crystal & symmetry & system & theory & remark & electron affinity [eV] \\
\hline
2H-WSSe & P6$_{3}$mc & two-dimensional structure, 1-layer & rev-vdW-DF2 & doubtful & 3.38 \\
Pb$_{6}$S$_{5}$Se (100) surface & C2/m & 19.2 Å thin film & r²SCAN & - & 4.01 \\
InTe & P6$_{3}$/mmc & two-dimensional structure, 1-layer & HSE06@PBE & - & 3.58 \\
akimotoite (MgSiO3) & R-3 & (0001) surface, 4.6 Å film & HSE06@PBE & - & 1.10 \\